Calculated properties

Crystal & Case & Theory & Remark & D(0 K) [eV] \\
\hline
gas-phase dissociation Rh(iPr-amd)(CO)2⁻ → Rh(iPr-amd)(CO)⁻ + CO & iPr-amd: N,N'-diisopropylacetamidinato & ωB97M-V//ωB97X-D3(BJ) & not checked against measurements & 1.21 \\
gas-phase dissociation CF3C≡CF⁺ → CF3CC + F⁺ & parent molecule: tetrafluoropropyne & ωB97M-V//ωB97X-D3(BJ) & not checked against measurements & 11.77 \\
gas-phase dissociation InMe2(dmae)⁺ → InMe2 + dmae⁺ (rearranged) & dmae: 2-dimethylaminoethoxo & ωB97M-V//ωB97X-D3(BJ) & not checked against measurements & 1.13 \\
the gas-phase dissociation HfH(NMe2)2⁻ → HfH(NMe2) + NMe2⁻ & - & ωB97M-V//ωB97X-D3(BJ) & not checked against measurements; the spin-orbit correction may lower a closed shell slightly too much & 3.51 \\
O loss from CrO$_2$Cl⁺ to give CrOCl⁺ in the gas phase & - & ωB97M-V//ωB97X-D3(BJ) & not checked against measurements; unsure, as CCSD(T) disagrees; the double hybrid and the other functionals disagree; a ground state's spin is unsure & 2.65 \\
the gas-phase dissociation TaO(OH)⁻ → Ta(OH)⁻ + O & - & ωB97M-V//ωB97X-D3(BJ) & not checked against measurements & 8.75 \\
gas-phase release of a singly charged iodine cation from HOI⁺ to form OH & - & ωB97M-V//ωB97X-D3(BJ) & not checked against measurements & 2.59 \\
the gas-phase dissociation IrBr(CO)3⁺ → Ir(CO)3 + Br⁺ & - & ωB97M-V//ωB97X-D3(BJ) & not checked against measurements & 6.38 \\